Simulation summary

[harmonic transition-state theory on r²SCAN+rVV10//rev-vdW-DF2] reaction Ru(acac)* + H* → Ru* + Hacac* on Ru(10-15), Hacac: acetylacetone (enol), acac: acetylacetonate (remark: the same calculation in rev-vdW-DF2 missed its lab check on barriers; the saddle is only one stage's, and another may be higher; DFT didn't follow the whole path): log10 of the forward rate constant in s⁻¹ (200 °C, per site at unit coverages) = -7.0, log10 of the forward rate constant in s⁻¹ (300 °C, per site at unit coverages) = -3.5, log10 of the forward rate constant in s⁻¹ (400 °C, per site at unit coverages) = -0.9, log10 of the backward rate constant in s⁻¹ (300 °C, per site at unit coverages) = 3.1